Computed values

Hf4TaSe10 (C2/m), neutral Cu interstitial, 30-atom cell by r²SCAN-L (remark: doubtful: the cells may differ in a second way, such as a distortion that only some of them made, so their differences needn't come from the stated change) => mean density of states in a window of roughly ±0.4 eV centred on E_F 0.226 states/eV per atom
trigonal AgTi3S6 (P-31c), P_S center, 1 out of 24 by TM => mean density of states in a window of roughly ±0.4 eV centred on E_F 0.397 states/eV per atom
LiGaO2 (I-42d), (110) surface, 4.7 Å film by r²SCAN+D3(BJ)-ATM => ionization potential 6.1 eV
(1 0 0) monoclinic Al6P5Sb surface (C2), thickness t = 17.7 Å by WC => computed energy gap 0.8 eV
orthorhombic NiEuSi2 (Cmcm), Ca_Eu center, 1 out of 8 by GGA-PBEsol (remark: not the ground state) => lattice parameter a 4.076 Å, b 16.34 Å, length of lattice vector c 3.983 Å, mean distance between the dopant and its 15 nearest neighbours 3.119 Å, lattice volume change on a per-atom basis -0.164 %
(1 1 0) cubic Ga2PdRu surface (Fm-3m), thickness t = 10.7 Å by GGA-PBEsol => workfunction 4.9 eV
WMo2SnS8 (Pm) by SevenNet-l3i5 (machine-learned potential) (remark: doubtful: it includes the strain energy of another functional's geometry) => formation energy -0.6 eV/atom
(1 0 0) tetragonal PtTi2ScN surface (I4/mcm), thickness t = 5.7 Å by HSE => mean density of states in a window of roughly ±0.2 eV centred on E_F 0.401 states/eV per atom
NiAl2O4 (I41/amd) by r²SCAN => mean density of states in a window of roughly ±0.4 eV centred on E_F 0.431 states/eV per atom, spin polarisation near the Fermi level -100 %, largest on-site spin moment 1.643 μ_B
tetragonal KCsS (P4/nmm), v_K^× center, 24 atoms/cell by vdW-DF-C09 => M_tot per cell 0.936 μ_B, largest on-site spin moment 0.159 μ_B
monoclinic Ga2Rh18La3Si10 (C2), intermediate pair configuration by PET-MAD-S 1.6 (machine-learned potential) => binding energy E_b of the defect pair (negative for attraction) 0.011 eV
(10-10) hexagonal In3Ir2Sc3 surface (P-62m), thickness t = 19.2 Å by BEEF-vdW (remark: doubtful) => mean density of states in a window of roughly ±0.2 eV centred on E_F 0.625 states/eV per atom
monoclinic Ni10TiTa (C2/m) by AM05 => cell volume per atom 11 Å^3/atom
SiC (C2) by r²SCAN+D3(BJ) => mean density of states in a window of roughly ±0.4 eV centred on E_F 0.194 states/eV per atom
hexagonal Cd3S2Te (P6_3mc), v_S^× center (site 2 of 2), 48 atoms/cell by r²SCAN => average outward breathing displacement of the defect's nearest neighbours -0.295 Å, largest displacement of a host atom 0.951 Å
Ti2NbSi6 (C222), neutral Nb-on-Si antisite (10-fold site), 36-atom cell, from the pure elements by r²SCAN => formation enthalpy 1.9 eV
monoclinic Al2La8Sb2Se3S (C2/m) by GGA-PBEsol => formation energy -1.3 eV/atom
orthorhombic CuZrHfSi4 (Cmcm) by HSE (remark: doubtful: it includes the strain energy of another functional's geometry) => formation energy -0.6 eV/atom
orthorhombic B5N4P (Imm2), Li_i^× center, 70 atoms/cell by r²SCAN => largest displacement of a host atom 0.176 Å
monoclinic SiSSe (P2_1/c), free-standing 2D crystal, 1L nanosheet by PET-OMAD-S+D3(BJ) (machine-learned potential) => energy of cleavage 0.4 J/m²
(1 1 0) monoclinic Ba4SbBr5 surface (C2/m), thickness t = 14.2 Å by GGA-PBEsol => computed energy gap 1.4 eV
tetragonal Sn2La9Mg (P4/mmm), Mg_La^× center (site 2 of 4), 24-atom host supercell, chemical potentials taken from the elemental phases by GGA-PBEsol => formation enthalpy 0.5 eV
(11-20) rhombohedral LaCa2N2 surface (R-3m), thickness t = 3.7 Å by HISS => workfunction 1.8 eV
monoclinic In2Ag2TeS3 (C2) by GGA-PBEsol => E_mix (ref. AgInTe2 and AgInS2, both I-42d) 18.02 meV per atom